Simulation summary

With r2SCAN, we obtain for a neutral missing Sn atom in cubic Ti3Sn (space group Pm-3m, cubic) (tin-rich, 32 atoms/cell) a formation energy E_f of 3.82 eV.
Calculations on a neutral native Sb interstitial in triclinic ordered Sb2Se0.5Te2.5 (space group P-1, triclinic) (30-atom supercell) with r2SCAN+D3(BJ) yield a maximum host-atom displacement of 2.606 Å.
With PBEsol, we obtain for HfTiTa2Si8 (space group Cm) a formation enthalpy of -0.50 eV atom⁻¹.
With PET-MAD-S 1.6 (machine-learned potential), we obtain for monoclinic Ru2CuAl6 (space group C2/m, monoclinic) an incompressibility of 142 GPa.
Calculations on Si4SnGe3 (space group P-43m) with PBE yield a volume per atom of 23.4 Å3/atom.
Calculations on a neutral missing Bi atom in β-KBiS2 (28-atom supercell) with PBE+D3 yield a total magnetization of the cell of 3.002 Bohr magnetons and a highest spin magnetic moment among all atomic sites of 0.129 Bohr magnetons.
With r2SCAN, we obtain for orthorhombic WP2 a density of states N(E) averaged over approximately E_F ± 0.2 eV of 0.163 states/eV per atom.
With PBE0@PBE, we obtain for the (110) facet of pyrite-type ZnSe2 (8.8 Å thin film) an electron affinity χ of 3.60 eV.
When SiO2 (phase not stated) is measured, the mean surface energy is 0.287 J/m². With PBE+D3(BJ), we obtain for the (001) facet of stishovite (SiO2) (space group P42/mnm, tetragonal) (6.7 Å thin film) (remark: doubtful: it includes the strain energy of another functional's geometry) a γ_surf of 3.35 J m-2.
Calculations on the (010) facet of orthorhombic ZrGa2 (space group Cmmm, orthorhombic) (6.5 Å thin film) with MACE-MPA-0 (machine-learned potential) yield a γ_surf of 1.32 J m-2.
With HSE03, we obtain for a substitutional Sb impurity at the Si site (site 5 of 6) in trigonal Si3CGe2 (space group P3m1, trigonal) (5.56% Sb substitution) (remark: doubtful: the step to a band edge, which was taken from another method's bands, may not hold here) a theoretical E_gap (HOMO-LUMO) of 0.000 eV.
Calculations on the (100) facet of orthorhombic ordered Ga0.2Al0.8As (space group Imm2, orthorhombic) (4.0 Å thin film) with LDA (remark: doubtful: it includes the strain energy of another functional's geometry) yield a γ_surf of 0.74 J m-2.
Calculations on tetragonal YLuV2O8 (space group I-4m2, tetragonal) with PBE yield a volume per atom of 13.3 Å3/atom.
Calculations on a neutral native Pd interstitial in rhombohedral RuPdSi4 (space group R-3m, rhombohedral) (24-atom supercell) with PBE yield a maximum host-atom displacement of 2.324 Å.
Calculations on Bi substituting for Si in Ni2SiO4 (space group Fd-3m) (1 in 4) with vdW-DF-cx (remark: doubtful: it includes the strain energy of another functional's geometry) yield a ΔE_sub of 5.74 eV.
Calculations on the (11-20) surface of TlSbPBr (space group R3m) (6.0 Å film) with PBEsol yield an E_vac − E_VBM of 4.98 eV.